| formula | symmetry | case | theory | remark | result |
|---|---|---|---|---|---|
| trigonal Pb<sub>3</sub>Sn<sub>3</sub>S<sub>2</sub>Se<sub>4</sub> | P-3m1 | - | PET-OMat-S (machine-learned potential) | - | shear modulus (Hill average) 23.71 GPa; Young's modulus (Hill average) 60.98 GPa; elastic constant C11 77.26 GPa; elastic constant C12 25.71 GPa; elastic constant C13 39.04 GPa; elastic constant C33 65.98 GPa |
| hexagonal La<sub>3</sub>O | P6<sub>3</sub>22 | fixed Y<sub>3</sub>O cell | SevenNet-l3i5 (machine-learned potential) | - | elastic constant C44 8.55 GPa; Poisson's ratio (Hill average) 0.467; longitudinal speed of sound in a polycrystal 3.489 km/s; transverse speed of sound in a polycrystal 0.875 km/s; elastic Debye temperature 106.1 K |
| monoclinic ordered SnS<sub>0.1</sub>Se<sub>0.1</sub>Te<sub>0.8</sub> | C2/m | - | PET-OMat-S (machine-learned potential) | - | energy of formation -0.3 eV/atom |
| monoclinic C<sub>5</sub>H<sub>8</sub>F<sub>4</sub>N<sub>2</sub>O | C2/c | (001)-plane biaxial strain: +1.5% | TASK | doubtful | mean electron mass 3.49 m_e |
| hexagonal NiSnPd<sub>3</sub>Al | P-6m2 | - | LDA+SOC | - | density of states within about 0.2 eV of the Fermi level 0.443 states/eV per atom |
| Ta6Bi2P | P-62m | - | PBEsol | - | density of states within about 0.2 eV of the Fermi level 0.523 states/eV per atom |
| trigonal LaAgSeSO<sub>8</sub> | P3m1 | (0001)-plane biaxial strain: -1.2% | r2SCAN | - | energy relative to the unstrained cell 1.699 meV/atom; mean in-plane stress, positive in tension -1.249 GPa |
| monoclinic C<sub>12</sub>H<sub>12</sub>S<sub>4</sub> | P2<sub>1</sub>/c | external pressure of 0.5 GPa | rVV10 | without LO-TO splitting | top optical phonon 3029 cm-1 |
| rhombohedral InScZnO<sub>4</sub> | R3m | - | AM05 | - | theoretical band gap 1.8 eV |
| Sr3Sc2O7 | I4/mmm | - | r2SCAN | doubtful: the average over energy may be far from the value at the Fermi level itself, and can even change the other way | density of states within about 0.4 eV of the Fermi level 0.914 states/eV per atom |
| K2PbHfSe4 | P2/m | - | PBEsol | - | volume 28 Å³/atom |
| cubic CrHf<sub>2</sub>Pd | Fm-3m | - | PET-OMat-S (machine-learned potential) | - | volume 17 Å³/atom |
| orthorhombic Ti<sub>5</sub>C<sub>2</sub>N<sub>3</sub> | Immm | (001)-plane biaxial strain: -3% | PBEsol+DMFT | - | largest lasting moment of a d shell in the paramagnet 0.099 μB; largest instantaneous moment of a d shell 1.479 μB; mass enhancement of the quasiparticles 1.132 |
| orthorhombic silver metagermanate | Imm2 | - | MACE-MPA-0 (machine-learned potential) | - | energy of formation -0.9 eV/atom |
| trigonal Ge<sub>3</sub>Cl<sub>2</sub>Br<sub>4</sub> | P-3m1 | +3.6% biaxial strain parallel to (0001), zero out-of-plane strain | LDA | - | theoretical smallest direct gap 2.255 eV |
| rhombohedral MgVN<sub>2</sub> | R-3m | AFM stacking of FM (10-11) layers | HISS | doubtful: it includes the strain energy of another functional's geometry | energy relative to the ferromagnetic start 69.27 meV per V atom |